Computed values

Compound & Method & Remark & Barrier height from the separately adsorbed reactants [eV] \\
\hline
the reaction CH2CHO* + O* → CH2CO* + OH* on Ru(0001) & r2SCAN+rVV10//rev-vdW-DF2 & the same calculation in rev-vdW-DF2 missed its lab check & 1.47 \\